compound  symmetry  system  functional  surface energy [J/m^2]
GaAl$_2$P$_2$N  Imm2  (100) slab, 3.6 Å slab  DFT (PBEsol)  0.8